Calculated properties

We ran PET-OMat-S (machine-learned potential) on a 2D slab of MoS₃TeV (under an in-plane biaxial strain of -2.4%) and found that its strain energy is 13.58 meV/atom and its average in-plane stress (tensile positive) is -2.975 N/m.